DFT results

1. MgB₄ (Pnma), (001) plane strained biaxially by +3.6%: HSE06 effective mass of electrons 0.44 m_e
2. SnO₂ (P2₁/c): PBEsol (remark: doubtful) average high-frequency dielectric constant 4.979, isotropically averaged refractive index n(λ → ∞) 2.232; vs lab value: SnO2 (rutile, P42/mnm): electronic permittivity 4, refractive index 2 (approximate)
3. Mg₃Pt₂Al₄ (C2/m): SevenNet-0 (machine-learned potential) formation energy from the elements -0.62 eV per atom
4. CaLaPd₂As₂ (P3̄m1): optB88-vdW formation energy from the elements -1.15 eV per atom
5. Cs₂HgSnS₄ (C2): LDA (remark: doubtful: it includes the strain energy of another functional's geometry) formation energy from the elements -0.84 eV per atom
6. LaHI₂ (P6₃/mmc): PET-OMat-S+D3(BJ) (machine-learned potential) formation energy from the elements -1.58 eV per atom
7. Ag3Al5 (Cm), -2% biaxial strain in the (001) plane: HSE06 mean density of states in a window of roughly ±0.2 eV centred on E_F 0.201 states/eV per atom, energy difference ΔE with respect to the unstrained lattice 6.049 meV/atom, mean in-plane stress (negative in compression) -3.286 GPa
8. CdMn₃Se₂Te₂ (R3m), P = 1 GPa: HISS (remark: not the ground state) magnetization M 1.88 μ_B/atom